First-principles data

compound; system; method; remark; result
Ga2O3 in the amorphous phase; "O atom (bonded to 3 Ga; 3.26 Å from the defect) at interstitial H (charge -1; as a hydroxyl; nearest metals Ga at 2.4 Å, Ga at 2.5 Å, Ga at 2.8 Å, Ga at 3.0 Å and Ga at 3.0 Å)"; r2SCAN meta-GGA; "not checked against measurements; a learned potential made the glass; metals trap two of the electrons; includes a lasting rearrangement of the glass; without the cell's charged background, about 0.2 eV higher per unit of positive charge; with the core hole its sign may differ"; "initial-state O 1s binding-energy shift (relative to its element's mean in the defect-free film) -0.06 eV; initial-state O 1s binding-energy shift (relative to the same atom without the defect) 0.01 eV"
amorphous oxide of In and Zn in the atomic ratio 1:3; "O atom (bonded to 3 In and 1 Zn; 3.94 Å from the defect) at interstitial H (charge +1; as a hydroxyl; nearest metals Zn at 2.3 Å, Zn at 2.5 Å, Zn at 2.5 Å, Zn at 2.5 Å and In at 2.6 Å)"; r2SCAN meta-GGA; "not checked against measurements; a learned potential made the glass; without the cell's charged background, about 0.2 eV higher per unit of positive charge; with the core hole its sign may differ"; "initial-state O 1s binding-energy shift (relative to its element's mean in the defect-free film) -0.17 eV; initial-state O 1s binding-energy shift (relative to the same atom without the defect) 0.20 eV"
In-Ga-Zn oxide (amorphous, 2:1:3 metal atomic ratio); "O atom (bonded to 2 In and 2 Zn; 3.13 Å from the defect) at an O vacancy (charge +2; the missing O was bonded to 2 In and 2 Zn; nearest metals Zn at 1.8 Å, In at 2.6 Å, Zn at 2.6 Å, In at 2.7 Å and In at 3.4 Å)"; r2SCAN meta-GGA; "not checked against measurements; a learned potential made the glass; includes a lasting rearrangement of the glass; without the cell's charged background, about 0.2 eV higher per unit of positive charge; with the core hole its sign may differ"; "initial-state O 1s binding-energy shift (relative to its element's mean in the defect-free film) -0.04 eV; initial-state O 1s binding-energy shift (relative to the same atom without the defect) 0.18 eV"
In-Ga-Zn oxide (amorphous, 1:3:6 metal atomic ratio); "O atom (bonded to 2 In and 1 Ga; 2.74 Å from the defect) at an O vacancy holding two H (charge 0; as two H on metals; the missing O was bonded to 2 Ga and 1 Zn; nearest metals Ga at 1.8 Å, Ga at 1.9 Å, Zn at 2.5 Å, Ga at 2.6 Å and Zn at 3.2 Å)"; r2SCAN meta-GGA; "not checked against measurements; a learned potential made the glass; with the core hole its sign may differ"; "initial-state O 1s binding-energy shift (relative to its element's mean in the defect-free film) -0.48 eV; initial-state O 1s binding-energy shift (relative to the same atom without the defect) 0.03 eV"
amorphous In-Ga oxide (In:Ga = 1:1); "O atom (bonded to 2 In and 1 Ga; 3.93 Å from the defect) at an O vacancy (charge +2; the missing O was bonded to 1 In and 2 Ga; nearest metals Ga at 1.8 Å, Ga at 2.3 Å, In at 2.5 Å, In at 3.1 Å and In at 3.4 Å)"; r2SCAN meta-GGA; "not checked against measurements; a learned potential made the glass; without the cell's charged background, about 0.2 eV higher per unit of positive charge; with the core hole its sign may differ"; "initial-state O 1s binding-energy shift (relative to its element's mean in the defect-free film) -0.02 eV; initial-state O 1s binding-energy shift (relative to the same atom without the defect) 0.13 eV"
In-Ga-Zn oxide (amorphous, 1:3:2 metal atomic ratio); "O atom (bonded to 1 In and 2 Ga; 2.62 Å from the defect) at interstitial H (charge -1; as H on metal; nearest metals In at 1.8 Å, In at 2.3 Å, Ga at 2.4 Å, Ga at 2.7 Å and Ga at 3.1 Å)"; r2SCAN meta-GGA; "not checked against measurements; a learned potential made the glass; usually not the lowest form at this charge; includes a lasting rearrangement of the glass; without the cell's charged background, about 0.2 eV higher per unit of positive charge; with the core hole its sign may differ"; "initial-state O 1s binding-energy shift (relative to its element's mean in the defect-free film) 0.03 eV; initial-state O 1s binding-energy shift (relative to the same atom without the defect) 0.03 eV"
amorphous oxide of In and Zn in the atomic ratio 1:2; "O atom (bonded to 1 In and 2 Zn; 3.15 Å from the defect) at interstitial H (charge -1; as a hydroxyl; nearest metals Zn at 2.5 Å, Zn at 2.6 Å, Zn at 2.6 Å, In at 2.7 Å and In at 2.7 Å)"; r2SCAN meta-GGA; "not checked against measurements; a learned potential made the glass; it may ionize in a larger cell; metals trap two of the electrons, and in HSE06 such forms are almost never as stable as charge +1; includes a lasting rearrangement of the glass; without the cell's charged background, about 0.2 eV higher per unit of positive charge; with the core hole its sign may differ"; "initial-state O 1s binding-energy shift (relative to its element's mean in the defect-free film) -0.06 eV; initial-state O 1s binding-energy shift (relative to the same atom without the defect) -0.04 eV"
amorphous oxide of Ga and Zn in the atomic ratio 1:1; "O atom (bonded to 1 Ga and 2 Zn; 2.89 Å from the defect) at an O vacancy with one H 2.5 Å away (charge -1; as H on metal; the missing O was bonded to 1 Ga and 2 Zn; the metals nearest to the vacant site are Ga at 1.6 Å, Zn at 1.7 Å, Zn at 2.2 Å, Ga at 2.9 Å and Ga at 3.3 Å)"; r2SCAN meta-GGA; "not checked against measurements; a learned potential made the glass; metals trap two of the electrons; without the cell's charged background, about 0.2 eV higher per unit of positive charge; with the core hole its sign may differ"; "initial-state O 1s binding-energy shift (relative to its element's mean in the defect-free film) -0.13 eV; initial-state O 1s binding-energy shift (relative to the same atom without the defect) 0.01 eV"
amorphous In-Ga oxide (In:Ga = 1:2); "O atom (bonded to 1 In and 2 Ga; 3.44 Å from the defect) at an O vacancy (charge 0; the missing O was bonded to 1 In and 2 Ga; nearest metals Ga at 1.2 Å, In at 2.2 Å, Ga at 2.6 Å, Ga at 2.8 Å and Ga at 3.5 Å)"; r2SCAN meta-GGA; "not checked against measurements; a learned potential made the glass; with the core hole its sign may differ"; "initial-state O 1s binding-energy shift (relative to its element's mean in the defect-free film) 0.05 eV; initial-state O 1s binding-energy shift (relative to the same atom without the defect) 0.29 eV"
amorphous In-Ga-Zn oxide (In:Ga:Zn = 2:1:2); "O atom (bonded to 1 Ga and 2 Zn; to 1 In, 1 Ga and 2 Zn without the defect; 2.59 Å from the defect) at interstitial H (charge -1; as a hydroxyl; nearest metals In at 2.6 Å, In at 2.6 Å, Zn at 2.8 Å, In at 2.9 Å and Zn at 3.1 Å)"; r2SCAN meta-GGA; "not checked against measurements; a learned potential made the glass; it may ionize in a larger cell; metals trap two of the electrons, and in HSE06 such forms are almost never as stable as charge +1; without the cell's charged background, about 0.2 eV higher per unit of positive charge; with the core hole its sign may differ"; "initial-state O 1s binding-energy shift (relative to its element's mean in the defect-free film) -0.25 eV; initial-state O 1s binding-energy shift (relative to the same atom without the defect) -0.74 eV"
amorphous In2O3; "O atom (bonded to 4 In; 3.27 Å from the defect) at an O vacancy (charge +2; the missing O was bonded to 4 In; nearest metals In at 2.1 Å, In at 2.1 Å, In at 2.6 Å, In at 3.0 Å and In at 3.5 Å)"; r2SCAN meta-GGA; "not checked against measurements; a learned potential made the glass; without the cell's charged background, about 0.2 eV higher per unit of positive charge; with the core hole its sign may differ"; "initial-state O 1s binding-energy shift (relative to its element's mean in the defect-free film) 0.46 eV; initial-state O 1s binding-energy shift (relative to the same atom without the defect) 0.23 eV"
amorphous InGaZnO4 with a low mass density of 4.75 g cm⁻³; "O atom (bonded to 1 In and 2 Zn; 3.27 Å from the defect) at an O vacancy with one H 4.3 Å away (charge +1; as H on metal; the missing O was bonded to 2 In and 1 Ga; the metals nearest to the vacant site are Ga at 1.9 Å, In at 2.4 Å, In at 2.9 Å, Zn at 3.3 Å and Zn at 4.0 Å)"; r2SCAN meta-GGA; "not checked against measurements; a learned potential made the glass; without the cell's charged background, about 0.2 eV higher per unit of positive charge; with the core hole its sign may differ"; "initial-state O 1s binding-energy shift (relative to its element's mean in the defect-free film) 0.32 eV; initial-state O 1s binding-energy shift (relative to the same atom without the defect) 0.16 eV"
amorphous oxide of Ga and Zn in the atomic ratio 5:1; "O atom (bonded to 2 Ga and 2 Zn; 2.80 Å from the defect) at interstitial H (charge -1; as H on metal; nearest metals Ga at 1.6 Å, Zn at 2.2 Å, Zn at 2.8 Å, Ga at 2.9 Å and Ga at 3.0 Å)"; r2SCAN meta-GGA; "not checked against measurements; a learned potential made the glass; usually not the lowest form at this charge; without the cell's charged background, about 0.2 eV higher per unit of positive charge; with the core hole its sign may differ"; "initial-state O 1s binding-energy shift (relative to its element's mean in the defect-free film) 0.13 eV; initial-state O 1s binding-energy shift (relative to the same atom without the defect) 0.20 eV"
amorphous In-Ga oxide (In:Ga = 2:1); "O atom (bonded to 3 In and 1 Ga; 3.90 Å from the defect) at interstitial H (charge -1; as a hydroxyl; nearest metals In at 2.4 Å, In at 2.5 Å, In at 2.5 Å, In at 2.6 Å and Ga at 3.0 Å)"; r2SCAN meta-GGA; "not checked against measurements; a learned potential made the glass; metals trap two of the electrons, and in HSE06 such forms are almost never as stable as charge +1; includes a lasting rearrangement of the glass; without the cell's charged background, about 0.2 eV higher per unit of positive charge; with the core hole its sign may differ"; "initial-state O 1s binding-energy shift (relative to its element's mean in the defect-free film) 0.54 eV; initial-state O 1s binding-energy shift (relative to the same atom without the defect) 0.15 eV"
amorphous oxide of In and Zn in the atomic ratio 1:1; "O atom (bonded to 1 In and 2 Zn; 2.87 Å from the defect) at interstitial H (charge +1; as a hydroxyl; nearest metals In at 2.4 Å, Zn at 2.4 Å, In at 2.7 Å, Zn at 2.7 Å and In at 2.7 Å)"; r2SCAN meta-GGA; "not checked against measurements; a learned potential made the glass; without the cell's charged background, about 0.2 eV higher per unit of positive charge; with the core hole its sign may differ"; "initial-state O 1s binding-energy shift (relative to its element's mean in the defect-free film) -0.28 eV; initial-state O 1s binding-energy shift (relative to the same atom without the defect) 0.08 eV"
amorphous oxide of In and Ga in the atomic ratio 1:5; "O atom (bonded to 3 Ga; 2.91 Å from the defect) at an O vacancy holding one H (charge -1; as H on metal; the missing O was bonded to 1 In and 2 Ga; nearest metals Ga at 1.3 Å, Ga at 1.8 Å, In at 2.4 Å, Ga at 3.1 Å and Ga at 3.6 Å)"; r2SCAN meta-GGA; "not checked against measurements; a learned potential made the glass; the structure isn't a minimum in HSE06; it may ionize in a larger cell; metals trap two of the electrons, and in HSE06 such forms are almost never as stable as charge +1; without the cell's charged background, about 0.2 eV higher per unit of positive charge; with the core hole its sign may differ"; "initial-state O 1s binding-energy shift (relative to its element's mean in the defect-free film) -0.14 eV; initial-state O 1s binding-energy shift (relative to the same atom without the defect) -0.42 eV"
amorphous Ga-Zn oxide (Ga:Zn = 1:2); "O atom (neighbours Ga at 1.84 Å (which has 4 O), Zn at 1.89 Å (4 O), Ga at 1.90 Å (4 O); 2.04 Å from the defect) at an O vacancy (charge +2; the missing O was bonded to 1 Ga and 2 Zn; nearest metals Zn at 1.9 Å, Ga at 2.2 Å, Zn at 2.6 Å, Ga at 3.2 Å and Ga at 3.9 Å)"; r2SCAN meta-GGA; "not checked against measurements; a learned potential made the glass; includes a lasting rearrangement of the glass; without the cell's charged background, about 0.2 eV higher per unit of positive charge; with the core hole its sign may differ"; "initial-state O 1s binding-energy shift (relative to its element's mean in the defect-free film) 0.95 eV; initial-state O 1s binding-energy shift (relative to the same atom without the defect) 1.34 eV"
In-Ga-Zn oxide (amorphous, 3:1:1 metal atomic ratio); "O atom (bonded to 3 In; 3.58 Å from the defect) at an O vacancy holding one H (charge -1; as H on metal; the missing O was bonded to 2 In and 2 Zn; nearest metals Zn at 1.7 Å, In at 2.2 Å, Zn at 2.3 Å, In at 2.6 Å and Zn at 3.7 Å)"; r2SCAN meta-GGA; "not checked against measurements; a learned potential made the glass; it may ionize in a larger cell; metals trap two of the electrons, and in HSE06 such forms are almost never as stable as charge +1; without the cell's charged background, about 0.2 eV higher per unit of positive charge; with the core hole its sign may differ"; "initial-state O 1s binding-energy shift (relative to its element's mean in the defect-free film) -0.26 eV; initial-state O 1s binding-energy shift (relative to the same atom without the defect) -0.19 eV"
In-Ga-Zn oxide (amorphous, 3:2:1 metal atomic ratio); "O atom (bonded to 3 Ga; 3.37 Å from the defect) at interstitial H (charge +1; as a hydroxyl; nearest metals Ga at 2.3 Å, Zn at 2.5 Å, Ga at 2.7 Å, In at 2.7 Å and Ga at 3.0 Å)"; r2SCAN meta-GGA; "not checked against measurements; a learned potential made the glass; without the cell's charged background, about 0.2 eV higher per unit of positive charge; with the core hole its sign may differ"; "initial-state O 1s binding-energy shift (relative to its element's mean in the defect-free film) 0.69 eV; initial-state O 1s binding-energy shift (relative to the same atom without the defect) 0.01 eV"
amorphous oxide of In and Zn in the atomic ratio 1:5; "O atom (bonded to 4 Zn; 2.92 Å from the defect) at an O vacancy holding one H (charge -1; as H on metal; the missing O was bonded to 1 In and 3 Zn; nearest metals Zn at 1.9 Å, Zn at 2.0 Å, Zn at 2.1 Å, In at 2.6 Å and Zn at 3.1 Å)"; r2SCAN meta-GGA; "not checked against measurements; a learned potential made the glass; metals trap two of the electrons, and in HSE06 such forms are almost never as stable as charge +1; without the cell's charged background, about 0.2 eV higher per unit of positive charge; with the core hole its sign may differ"; "initial-state O 1s binding-energy shift (relative to its element's mean in the defect-free film) -0.17 eV; initial-state O 1s binding-energy shift (relative to the same atom without the defect) -0.10 eV"
In-Ga-Zn oxide (amorphous, 2:3:1 metal atomic ratio); "O atom (bonded to 1 In, 1 Ga and 1 Zn; 3.78 Å from the defect) at interstitial H (charge -1; as a hydroxyl; nearest metals Ga at 2.5 Å, In at 2.7 Å, In at 2.8 Å, In at 3.0 Å and Ga at 3.0 Å)"; r2SCAN meta-GGA; "not checked against measurements; a learned potential made the glass; it may ionize in a larger cell; metals trap two of the electrons, and in HSE06 such forms are almost never as stable as charge +1; without the cell's charged background, about 0.2 eV higher per unit of positive charge; with the core hole its sign may differ"; "initial-state O 1s binding-energy shift (relative to its element's mean in the defect-free film) -0.56 eV; initial-state O 1s binding-energy shift (relative to the same atom without the defect) 0.44 eV"
amorphous oxide of In and Zn in the atomic ratio 5:1; "O atom (bonded to 3 In and 1 Zn; 3.06 Å from the defect) at interstitial H (charge -1; as H on metal; nearest metals In at 1.8 Å, In at 2.1 Å, In at 2.8 Å, In at 3.1 Å and In at 3.2 Å)"; r2SCAN meta-GGA; "not checked against measurements; a learned potential made the glass; usually not the lowest form at this charge; without the cell's charged background, about 0.2 eV higher per unit of positive charge; with the core hole its sign may differ"; "initial-state O 1s binding-energy shift (relative to its element's mean in the defect-free film) 0.03 eV; initial-state O 1s binding-energy shift (relative to the same atom without the defect) 0.00 eV"
amorphous oxide of In and Zn in the atomic ratio 2:1; "O atom (bonded to 4 In; 3.97 Å from the defect) at an O vacancy holding two H (charge 0; as two H on metals; the missing O was bonded to 2 In and 2 Zn; nearest metals Zn at 2.1 Å, In at 2.3 Å, In at 2.5 Å, In at 3.0 Å and Zn at 3.3 Å)"; r2SCAN meta-GGA; "not checked against measurements; a learned potential made the glass; includes a lasting rearrangement of the glass; with the core hole its sign may differ"; "initial-state O 1s binding-energy shift (relative to its element's mean in the defect-free film) 0.15 eV; initial-state O 1s binding-energy shift (relative to the same atom without the defect) 0.19 eV"
TiN(111)/a-HfO2/TiN(111) stack with 5.2 extra O atoms per nm²; model's only O atom bonded to two Hf in the amorphous HfO2 in a stack; PBEsol on r2SCAN geometries; "atoms' shifts narrowly missed their lab check; one small model of the interface; the stack has a lower, rebuilt form; the shift's zero is unsure by a few tenths of an eV"; initial-state O 1s binding-energy shift (relative to the mean line 3 to 5.5 Å from the metal in the amorphous HfO2) -0.65 eV